Formula, Symmetry, Theory, Volume [Å³/atom]
MgBa5, "C2/m, no. 12", MACE-MPA-0 (machine-learned potential), 55.5